DFT results

Formula & Symmetry & Functional & Result \\
\hline
Mn2PdZr3 & P4/mmm & r2SCAN & K0 96 GPa \\
YMg2Au4In & R-3m & r2SCAN & indium electric field gradient (Vzz) 2.38 ×10²¹ V/m²; indium electric field gradient (EFG) asymmetry parameter 0.00; absolute value of eQV_zz/h at the indium nucleus 44.4 MHz; highest ν_NQR(In) 7.40 MHz \\
CrO8P2Ra & C2/m & r2SCAN+U & phosphorus electric field gradient (Vzz) -2.27 ×10²¹ V/m²; phosphorus electric field gradient (EFG) asymmetry parameter 0.68 \\
Ni8Ge2As & Immm & r2SCAN & E_f -0.18 eV per atom \\
Ga3La2MgNi4 & P-4m2 & r2SCAN & volume 17.8 Å³ per atom \\
MnFe2B4 & Immm & r2SCAN & 11 component of the elastic stiffness tensor in Voigt notation 350 GPa; 12 component of the elastic stiffness tensor in Voigt notation 127 GPa; 13 component of the elastic stiffness tensor in Voigt notation 146 GPa; 22 component of the elastic stiffness tensor in Voigt notation 513 GPa; 23 component of the elastic stiffness tensor in Voigt notation 121 GPa; 33 component of the elastic stiffness tensor in Voigt notation 469 GPa \\
Fe14GaSi & P4/mmm & r2SCAN & gallium electric field gradient (Vzz) -0.55 ×10²¹ V/m²; gallium electric field gradient (EFG) asymmetry parameter 0.00; absolute value of eQV_zz/h at the gallium nucleus 2.27 MHz; highest ν_NQR(Ga) 1.13 MHz; silicon electric field gradient (Vzz) 0.37 ×10²¹ V/m²; silicon electric field gradient (EFG) asymmetry parameter 0.00 \\
Bi3In3S8 & R-3m & r2SCAN+rVV10 & Re εr at 633 nm wavelength 7.9; absorptive part ε2 of the complex permittivity for 633 nm light 4.2 \\